Within HSE06, Cu1 O3 Pt1 in Cmmm is found to have a computed electronic band gap of 2.00 eV.